low-density a-InGaZnO4 (ρ = 5.24 g/cm³), In atom (neighbours O at 2.10, 2.21, 2.27, 2.27, 2.27 and 2.43 Å; H at 2.31 Å; nearest metal Zn at 3.01 Å; 2.31 Å from the defect) at an O vacancy holding one H (charge 0; as H on metal; the missing O was bonded to 2 In and 1 Zn; nearest metals In at 1.8 Å, In at 1.9 Å, Zn at 2.2 Å, Zn at 2.5 Å and In at 3.5 Å) / r²SCAN (remark: a learned potential made the glass; this form is never the stable one in HSE06) / s-orbital spin population in the atom's PAW sphere: 0.006 electrons / p-projected spin density integrated over the atomic PAW sphere: 0.003 electrons / n_d↑ − n_d↓ in the atom's PAW sphere: 0.001 electrons